r²SCAN+rVV10 shifted to the HSE06 gap predicts that Cl5 P4 S5 Ta1 (#2) has a refractive index at long wavelengths of 2.24, an electronic permittivity of 5.02, a refractive index at 589 nm of 2.36, a birefringence at long wavelengths of 0.176, a birefringence at 589 nm of 0.213 and a Abbe number of 12.